Computed values

* Tl2ThF6 (P-62m): DFT (r2SCAN) volume 17 Å³/atom
* Li2V6O13 (C2/m): r2SCAN+U log moment slope with log volume 0.54, hydrostatic bulk modulus 111 GPa
* Mg5Pd3 (I4/mcm): DFT (r2SCAN) interband ε2 (3 eV) 8.5, interband ε2 (5 eV) 3.1
* Ti2CrPt (P4/mmm): DFT (r2SCAN) sizes of spin moments (with spin-orbit coupling, Ti) 0.35 μB, sizes of spin moments (with spin-orbit coupling, Cr) 1.23 μB, net spin moment (with spin-orbit coupling) 0.41 μB per formula unit
* Rb3Pm2TmSe6 (C2/m): r2SCAN+rVV10 distance to the next valence band 0.00 eV
* CsScH2As2O8 (P-1): DFT (r2SCAN) bulk modulus 45 GPa
* BaNi2P3 (Cmcm): DFT (r2SCAN) absorption of a small sphere in water (400 to 700 nm) 24 μm²/μm³, absorption of a small sphere in water (700 to 1350 nm) 6.4 μm²/μm³
* Ca4Au2Bi5 (P2/m): r2SCAN+rVV10 width of hyperbolic range 0.00 eV, mean interband ε2 from 800 to 2500 nm 28
* Ba2GaSi3 (Fmmm): DFT (r2SCAN) mean interband ε2 from 800 to 2500 nm 20
* Ba2Pt (R-3m): r2SCAN+rVV10 theoretical band gap with spin-orbit coupling 0.00 eV
* CaCuIn3 (I4mm): DFT (r2SCAN) mean Bader basin volume (Ca) 15.9 Å³, mean Bader basin volume (Cu) 20.1 Å³, mean Bader basin volume (In) 27.4 Å³
* Y2CoRhGa4 (Amm2): DFT (r2SCAN) formation energy -0.7 eV/atom